DFT results

formula & case & functional & remark & result \\
\hline
amorphous oxide with a metal composition of In:Ga:Zn = 5:1:6 & Zn atom (bonded to 4 O; 3.39 Å from the defect) at interstitial H (charge -1; as H on metal; nearest metals Zn at 1.9 Å, In at 2.0 Å, In at 2.2 Å, Zn at 3.2 Å and Ga at 3.3 Å) & LAK on r2SCAN geometries & such values missed their lab check; a learned potential made the glass; usually not the lowest form at this charge & C_Q (e²qQ/h) of ⁶⁷Zn 17.3 MHz \\
free-standing ZrO$_2$ slab (parent phase: monoclinic P21/c, orientation: ($\bar{1}$11), cation layers: 2) & 4 O removed per 44 Å² of each surface, with 2 F added in place of each & LDA on r2SCAN+rVV10 geometries & not checked against measurements; it may have no barrier to the lower form; only metastable & surface energy σ (mean of both faces, relative to the crystal and free HF and H2O at 0 K) -1.15 J/m2; formation energy relative to bulk monoclinic P21/c and gas-phase HF and H$_2$O at 0 K -793.6 meV per cation; reaction energy ΔE$_r$ of the pristine film with HF, releasing H$_2$O, per O replaced by 2 F (negative if favourable) -1.671 eV; absolute electrostatic potential energy difference between the vacuum regions on either side of the slab 0.05 eV \\
gaseous MoO2Et⁺ & singlet, cation of: ethyldioxomolybdenum & ωB97X-D3(BJ) & - & distance from central Mo to ligand O 1.649 Å; distance from central Mo to ligand C 2.056 Å; C–Mo–O angle 109 deg; θ(O–Mo–O) 110 deg \\
O* on Ir(111) & O at its most stable site, 1.7 atoms/nm² & rev-vdW-DF2 & - & maximum host-atom displacement 0.09 Å; host-lattice strain energy 0.20 eV \\
acetic acid adsorbed on bare C54-TiSi2(001) & intact molecule, surface coverage 0.64 nm^-2 & r2SCAN+rVV10 & the thin slab distorts; the surface is metastable, as it has a lower form & net atoms-in-molecules (Bader) charge on the adsorbate -1.53 e; ΔΦ -0.32 eV \\
amorphous InGaZnO$_4$ generated with a cooling rate of 3 K/ps & O atom (bonded to 2 In, 1 Ga and 1 Zn at 1.91 to 2.20 Å), melt-quench model no. 4, without defects & HSE06 on r2SCAN geometries & such values missed their lab check; a learned potential made the glass & NQCC C_Q for ¹⁷O 1.23 MHz \\
electron-induced heterolytic cleavage SeCl$_4$ → SeCl$_3$⁺ + Cl⁻ in the gas phase & - & PBE0-D3(BJ)//ωB97X-D3(BJ) & not checked against measurements & thermochemical threshold at 0 K 6.50 eV \\
an extra Al atom in amorphous SiOCN with 11% H & charge 0, mean over cells & DD-PBE0 on r2SCAN geometries & not checked against measurements; the glass is a bond-switching model; a lower path may be missing & ΔE‡ for 10 Å migration from the lowest-energy site 3.02 eV \\